r2SCAN+rVV10 predicts that the reaction MeOH → OMe* + H* (dissociative adsorption) on Ru(0001) with O adatoms occupying one in four hcp hollows in a (2×2) array (1.01 nm² supercell) (remark: this method missed its lab check on barriers) has an Ea from the adsorbed state of 0.74 eV, a transition-state energy relative to the separated reactants of -0.42 eV and a backward reaction barrier of 0.02 eV.

r2SCAN+rVV10 gives the reaction Si-N + H2O → Si-OH + H-N of one molecule with one Si-N bond in non-crystalline Hf2Si2O5N2 (arithmetic mean across 3 typical bonds) (remark: barely checked against measurements; a learned potential made the glass; probably about 0.2 eV too low, to judge by coupled cluster on molecules; the search is unsure in glasses with a metal; many such bonds gave no path; at some sites the attacked bond doesn't fully break; includes the molecule's move from another atom, where it may react more easily; at some sites a higher saddle may lie on the way) an activation barrier ΔE‡ referenced to the molecule's most stable precursor state at the bond of 2.71 eV.

rev-vdW-DF2//r2SCAN+rVV10 predicts that the etch step (*N)2(*NH)SiF + CHF3(g) → (*N)2SiF2 + *NH(CHF2) (CHF3 breaking the Si-N back bond (to *NH)) on NH2/NH-terminated β-Si3N4(0001) (6.0 and 6.0 nm⁻², respectively) (1.50 nm² supercell) (remark: r2SCAN+rVV10 missed its lab check on barriers) has an Ea from the adsorbed state of 4.36 eV, a transition-state energy relative to the separated reactants of 4.07 eV, a backward reaction barrier of 1.32 eV and an overall activation barrier (maximum energy increase from any state to a subsequent one) of 4.36 eV.

RPBE//r2SCAN+rVV10 predicts that the reaction CH3* + H* → CH4(g) (recombinative desorption) at two neighbouring top atoms (Ga-CH3 and Ga-H) on otherwise H-covered In0.25Ga0.75N(0001) (H on three top atoms in four, 1.11 nm² cell) (remark: r2SCAN+rVV10 missed its lab check on barriers; one random arrangement of the alloy) has an activation barrier of 2.28 eV and a barrier for the back reaction of the adsorbed products of 0.91 eV.